compound  space group  case  functional  remark  result
rock-salt HfN  Fm-3m  neutral N interstitial, 32-atom cell, N-rich  optB86b-vdW  doubtful: it includes the strain energy of another functional's geometry  defect formation energy 2.34 eV
rhombohedral BaSc2B2O7  R32, No. 155  -  PBEsol  -  volume 17.5 Å³ per atom
monoclinic ordered HfSe1.75Te0.25  Pm, No. 6  S incorporated on the Se sublattice (S_Se) (site 4 of 7), 1 in every 14 substituted  PBE  doubtful: it includes the strain energy of another functional's geometry  substitution energy -0.37 eV
TiNiSi4  R-3m  (11-20) surface, 7.3 Å film  r2SCAN  -  density of states within about 0.2 eV of the Fermi level 0.426 states/eV per atom